First-principles data

## stibnite antimony(III) sulfide in Pnma, #62, point defect Znᵢ
DD-RSH-CAM results
distance from the Zn atom to its nearest neighbour, S (charge +2): 2.33 Å
distance from the Zn atom to its nearest neighbour, S (charge 0): 2.31 Å